Computed values

Within RPBE on r2SCAN geometries, Os dissolved in titanium diboride (#191) (rich limits set by the pure elements or spontaneous vacancies, ignoring other compounds) (remark: not checked against measurements; may not be converged with the cell's size; this route is in doubt) is found to have an equilibrium activation energy of diffusion as an interstitial, from its most stable site (Ti-rich) of 8.03 eV and an equilibrium activation energy of diffusion as an interstitial, from its most stable site (B-rich) of 11.14 eV.

Dissolved Fe in IrO2 (P42/mnm) (rich limits set by the pure elements or spontaneous vacancies, ignoring other compounds) was studied in optB86b-vdW on r2SCAN geometries (remark: not checked against measurements), where its equilibrium activation energy of diffusion as an interstitial, from its most stable site (Ir-rich) equals 3.66 eV and its equilibrium activation energy of diffusion as an interstitial, from its most stable site (O-rich) equals 6.50 eV.

Within r²SCAN, Fe dissolved in dimolybdenum carbide (#60) (rich limits set by the pure elements or spontaneous vacancies, ignoring other compounds) (remark: not checked against measurements) is found to have an equilibrium activation energy of diffusion as an interstitial, from its most stable site (Mo-rich) of 3.99 eV and an equilibrium activation energy of diffusion as an interstitial, from its most stable site (C-rich) of 4.25 eV.

Within RPBE on r2SCAN geometries, V dissolved in Ta4N5 (#87) (rich limits set by the pure elements or spontaneous vacancies, ignoring other compounds) (remark: not checked against measurements) is found to have an equilibrium activation energy of diffusion as an interstitial, from its most stable site (Ta-rich) of 5.03 eV and an equilibrium activation energy of diffusion as an interstitial, from its most stable site (N-rich) of 6.80 eV.

Within RPBE on r2SCAN geometries, Sn dissolved in trinickel silicide (#221) (rich limits set by the pure elements or spontaneous vacancies, ignoring other compounds) (remark: not checked against measurements; a lower, disordered structure isn't counted; this route is in doubt) is found to have an equilibrium activation energy of diffusion as an interstitial, from its most stable site (Ni-rich) of 6.41 eV and an equilibrium activation energy of diffusion as an interstitial, from its most stable site (Si-rich) of 4.93 eV.

Sn dissolved in diniobium nitride (#162) (rich limits set by the pure elements or spontaneous vacancies, ignoring other compounds) was studied in PBEsol on r2SCAN geometries (remark: not checked against measurements; a lower, disordered structure isn't counted; this route is in doubt), where its equilibrium activation energy of diffusion as an interstitial, from its most stable site (Nb-rich) equals 5.95 eV and its equilibrium activation energy of diffusion as an interstitial, from its most stable site (N-rich) equals 7.55 eV.

Within RPBE on r2SCAN geometries, dissolved Be in TaN (P-6m2) (rich limits set by the pure elements or spontaneous vacancies, ignoring other compounds) (remark: not checked against measurements) is found to have an equilibrium activation energy of diffusion as an interstitial, from its most stable site (Ta-rich) of 3.92 eV and an equilibrium activation energy of diffusion as an interstitial, from its most stable site (N-rich) of 5.80 eV.

Cd dissolved in trimolybdenum silicide (#223) (rich limits set by the pure elements or spontaneous vacancies, ignoring other compounds) was studied in PBEsol on r2SCAN geometries (remark: not checked against measurements; this route is in doubt), where its equilibrium activation energy of diffusion as an interstitial, from its most stable site (Mo-rich) equals 8.91 eV and its equilibrium activation energy of diffusion as an interstitial, from its most stable site (Si-rich) equals 7.43 eV.